Computed values

Formula  Method  Remark  Kubo–Greenwood electrical resistivity at room temperature [micro-ohm cm]
amorphous Ta60Si40  r2SCAN meta-GGA  a learned potential made the glass  191
amorphous W70Si20P10  r2SCAN meta-GGA  a learned potential made the glass  177
Zr68Si32 amorphous alloy  r2SCAN meta-GGA  a learned potential made the glass  200
Mo61Cu23Al16 amorphous alloy  r2SCAN meta-GGA  a learned potential made the glass; some cells are partly ordered  145
Mo79W21 amorphous alloy  r2SCAN meta-GGA  a learned potential made the glass; some cells are partly ordered  101
W72Ti28 amorphous alloy  r2SCAN meta-GGA  a learned potential made the glass; some cells are partly ordered  143
Mo80Si20 amorphous alloy (at.%)  r2SCAN meta-GGA  a learned potential made the glass  137
W80Si20 amorphous alloy (at.%)  r2SCAN meta-GGA  a learned potential made the glass  163